DFT results

Task: estimate the PBE result for tantalum cobalt germanide (TaCo6Ge6) (P6/mmm, No. 191) (under uniaxial strain of -1% in the [1-100] direction).
Answer: mean ε_trans 0.233 %

Q: What does PBE give for CdClHO (P63mc, No. 186) (under uniaxial strain of +1.2% in the [11-20] direction)?
A: The mean ε_trans is -0.461 %.

Task: estimate the PBEsol result for Zn2HfSnO6 (R3) (+1% uniaxial strain along [11-20]).
Answer: mean ε_trans -0.332 %

Q: What does PBE give for Hf2SnSiO8 (I-4m2) (+2.4% uniaxial strain along [110])?
A: The mean ε_trans is -0.870 %.

Q: What does PBE give for Ge5Si3 (P3m1, No. 156) (under uniaxial strain of +0.5% in the [11-20] direction)?
A: The mean ε_trans is -0.090 %.

Q: What does rev-vdW-DF2 give for NbSe2Te2W (P3m1, No. 156) (under uniaxial strain of +2.4% in the [1-100] direction)?
A: The mean ε_trans is -0.503 %.

Q: What does PBEsol give for AsMn2Na2Sb (P4mm, No. 99) (under uniaxial strain of -2.4% in the [110] direction)?
A: The mean ε_trans is 0.595 %.

Q: What does PBEsol give for tetragonal CsAuCl3 perovskite (I4/mmm) (+1.6% uniaxial strain along [001])?
A: The mean ε_trans is -0.146 %.

Q: What does rev-vdW-DF2 give for Pt5S7Se3 (P3m1) (-0.8% uniaxial strain along [1-100])?
A: The mean ε_trans is 0.448 %.

Q: What does PBE give for CuPt-ordered InAlP2 (R3m) (+0.75% uniaxial strain along [11-20])?
A: The mean ε_trans is -0.193 %.

Task: estimate the rev-vdW-DF2 result for Mo2Se3Te5W2 (P3m1, No. 156) (under uniaxial strain of +1% in the [0001] direction).
Answer: mean ε_trans -0.061 %

Q: What does PBEsol give for GaInPSb (R3m) (-1.6% uniaxial strain along [0001])?
A: The mean ε_trans is 0.339 %.